## low-density amorphous InGaZnO4 (5.53 g/cm³), Zn atom (neighbours O at 1.94, 1.99, 2.01 and 2.02 Å; nearest metal Zn at 2.92 Å; 2.48 Å from the defect) at interstitial H (charge 0; as H on metal; nearest metals Zn at 1.8 Å, Zn at 1.8 Å, Zn at 2.5 Å, Zn at 2.6 Å and Ga at 2.8 Å)
r2SCAN meta-GGA results
remark: a learned potential made the glass; the structure isn't a minimum in HSE06; the isotropic part lacks core polarization; this form is never the stable one in HSE06
isotropic ⁶⁷Zn hyperfine coupling constant: -6.4 MHz
principal ⁶⁷Zn hyperfine coupling constant of smallest magnitude: -5.5 MHz
intermediate-magnitude principal component of the zinc-67 hyperfine interaction: -6.4 MHz
largest-magnitude principal value of the ⁶⁷Zn hyperfine tensor: -7.2 MHz